Simulation summary

crystal	case	theory	O–P bond length [angstrom]	shortest accepted hydrogen-bond distance r(H···A) with O as donor [angstrom]	vertical offset Δz from the highest non-H atom of the pre-adsorption surface [angstrom]
(101) face of alpha-cristobalite SiO2 carrying 4.9 hydroxyls per square nanometre as single silanols	O atom (in a molecule with no bond to the surface; bonded to P; accepting 2 H bonds from O) of intact adsorbed BuPO3H2, coverage 0.61 per nm²	r2SCAN+rVV10	1.49	1.60	1.1